DFT results

Formula & Space group & Case & Theory & Result \\
\hline
CaCrRuP$_{2}$ & No. 119 & Ru-99 Moessbauer spectrometry & r2SCAN & isomer shift against Ru metal (Ru) -0.40 mm/s; quadrupole coupling (Ru) 0.25 mm/s; field gradient Vzz (Ru) 3.19 ×10²¹ V/m²; field gradient's asymmetry (Ru) 0.00 \\
C12H8N4S & C2/c & - & r2SCAN + spin-orbit coupling & r2SCAN gap with the coupling 2.81 eV \\